Computed values

DFT-HSE06 gives Bi23MoSe30S6 (space group Cm) a calculated band gap E_g of 0.51 eV.